Simulation summary

DFT-r2SCAN gives substitutional Cr on the Ga site in IGZO (P2/m) (chemically ordered cations, lowest-energy relaxed structure in each charge state) (remark: the supercell may bias an open shell's anisotropy; not checked against measurements) a change in formation energy per unit tensile biaxial strain in the (001) plane for charge state +1 with the Fermi level at the valence band maximum of 59 meV/% and a formation energy strain slope, uniaxial tension ∥ [100], q = +1, E_F − E_VBM = 0 of 10 meV/%.
rev-vdW-DF2 gives CCC adsorbed on O-precovered Ru(101̄5) with 14.8 O atoms per nm² (periodic surface cell of 1.35 square nanometres) (remark: the layer rearranges into a higher form than its reference, and a lower one may exist; the search may have missed a lower arrangement of the layer) a d(C_ads–Ru_surf), shortest of 1.96 angstrom and a longest C-C bond length in the adsorbate of 1.36 angstrom.
CCSD(T)-corrected RPA+rSE//r2SCAN+rVV10 predicts that acetylacetone (enol) adsorbed on α-cristobalite SiO2(101) with 4.9 F per nm² (coverage 0.61 per nm², intact) (remark: not checked against measurements) has an adsorption energy, defined as E(adsorbate/surface) − E(surface) − E(free adsorbate) of -0.49 eV.
DD-r2SCAN gives a vacancy of N next to a vacancy of Si in β-Si3N4 (P63/m) (on the N site with 3 Si neighbours at a mean 1.74 Å, net spin 0 μB at charge -1 and 1 μB at charge -2, in a metastable form at charge -2) (remark: a lower electronic state was found; one charge is never the lowest (negative U); such values missed their lab check) a Franck–Condon shift d_FC in charge state -1, from the geometry of charge state -2 of 2.55 eV and a Franck–Condon shift d_FC in charge state -2, from the geometry of charge state -1 of 3.36 eV.
r2SCAN on HSE06 geometries gives an interstitial Zn atom in diamond cubic silicon (charge +1, spin 1/2, about Td symmetry, nucleus: Zn with 10 Si at 2.47 to 2.77 Å, part of the defect and with the most spin) (remark: probably depends on the cell's size; the isotropic part lacks core polarization) an a_iso(⁶⁷Zn) of 691 MHz and a Zn-67 anisotropic HFCC A_dip (A∥ = A_iso + 2A_dip) of 0.00 MHz.
rev-vdW-DF2 predicts that Ru(EtCp)2 adsorbed on bare W(110) (molecularly adsorbed at 0.88 per nm²) (remark: partly dissociated, with a bond stretched by over 18%) has a length of the shortest adsorbate-to-surface Ru-W bond of 2.50 angstrom.
harmonic transition-state theory on rev-vdW-DF2 predicts that the reaction Ru(tmm)(CO)3* → Ru(CH2C(CH)CH2)(CO)3* + H* on Ru/Si-terminated CsCl-type RuSi(110) (tmm: trimethylenemethane) (remark: this method missed its lab check on barriers; the barrier may be too low, as DFT didn't follow the whole path) has a log10 of the forward rate constant in s⁻¹ at 200 °C of 4.6, a log10 of the forward rate constant in s⁻¹ at 300 °C of 6.0, a log10 of the forward rate constant in s⁻¹ at 400 °C of 7.0, a log10 of the reverse rate constant in s⁻¹ at 300 °C, per site at unit coverages of -5.8 and a common logarithm of the reaction probability per molecule striking the surface from the gas at 300 °C of -6.9.
rev-vdW-DF2 gives an ordered monolayer of the thiol C12H10S (R-SH → RS* + ½ H2, R = biphenyl-4-yl) on pristine (110) facet of Mo (coverage 4.09 molecules nm⁻², 2 per surface cell) (remark: not checked against measurements) a monolayer formation energy per molecule from the uncoated substrate and the vapor (negative values favorable) of -3.10 eV, a monolayer formation energy per unit area from the uncoated surface and the gas (negative if favourable) of -12.7 eV/nm² and a work function of the surface without the monolayer of 4.84 eV.
LAK on r2SCAN geometries gives 4H-SiC (P63mc) with Al on 1.56% of the C sites (7.6×10²⁰ cm⁻³) (periodic array of neutral dopants, site beside 4 Si (hexagonal), at the undoped r2SCAN lattice, site symmetry 3m, no spin-orbit coupling) (remark: not checked against measurements; another form is close in energy, and other methods may prefer it) a total magnetic moment per dopant of 1 μB, a spin magnetic moment at the Al site of 0.15 μB and a magnetization on the sites adjacent to Al of 0.20 μB.
r2SCAN with HSE06 band edges + a polaron self-interaction correction predicts that K on Y's site in cubic Y2O3 (Ia-3) (on the 8a site with 6 O neighbours at a mean 2.28 Å) (remark: such peaks were too low in GaN) has a PL band maximum ħω_max for radiative capture of a CBM electron in charge state -1 of 3.03 eV.
r2SCAN+rVV10 gives the band of the bend of OH bonded to two Hf (the 2nd highest in wavenumber of 3 such; one mode per cell) at the reacting site after the step O-H* + SiMe3(NMe2) → O-SiMe3* + HNMe2 on hydroxylated (001) surface of monoclinic HfO₂ with 7.6 bridging OH groups per nm² (slab model with a cell area of 1.1 nm²) (remark: such values missed their lab check in r2SCAN+rVV10; the product may have lower forms) an ω_harm of 1124 cm^-1 and a harmonic wavenumber after deuteration (H → D) of 811 cm^-1.
r2SCAN+rVV10//rev-vdW-DF2 gives HCN* on tetragonal MoSi₂(110) (Mo/Si termination) (remark: the same calculation in rev-vdW-DF2 missed its lab check) an energy of adsorption (negative = exothermic) of -2.38 eV and a ΔE_form with CH₄, NH₃ and H₂ gases as the energy reference of 1.20 eV.
r2SCAN+rVV10 on rescaled PBEsol geometries predicts that the Ru impurity on the (100) surface of copper (Fm3̄m) (substitutional Ru on a top-layer Cu site at the step foot of unreconstructed vicinal (9 1̄ 1), 11.4 Å wide terraces, one Ru every 7.6 Å along the [011] step direction) (remark: relaxed with another moment than this method's) has a magnetic moment on the Ru atom of 0.9 μB.
r2SCAN+rVV10 gives a C atom (bonded to 2 H and 2 C; one of 2 alike) of intact adsorbed BuSH on bare NiAl(110) (coverage 1.08 per nm²) an internuclear distance of the carbon-hydrogen bond of 1.10 angstrom, a bonded C–C distance of 1.52 angstrom and a height h above the top non-H atom of the adsorbate-free slab of 3.9 angstrom.
ωB97M-V//ωB97X-D3(BJ) gives the unimolecular decomposition of SiHCl(g) to SiH(g) and Cl(g) (remark: not checked against measurements) a bond dissociation energy (BDE) at 0 K of 4.51 eV.
ωB97M-V//ωB97X-D3(BJ) gives the dissociation of SnClBr₃⁻ into SnBr₃⁻ and Cl in the gas phase (remark: not checked against measurements) an energy change on dissociation at 0 K of 2.04 eV.